We ran DD-RSH-CAM on a H substitutional on Ge (H_Ge) in zinc-blende GeSi and found that its distance from the H atom to its nearest neighbour, Si (charge +1) is 1.49 Å, its displacement of the H atom from the lattice site (charge +1) is 0.97 Å, its distance from the H atom to its nearest neighbour, Si (charge 0) is 1.50 Å, its displacement of the H atom from the lattice site (charge 0) is 0.98 Å, its distance from the H atom to its nearest neighbour, Si (charge -1) is 1.54 Å and its displacement of the H atom from the lattice site (charge -1) is 1.07 Å.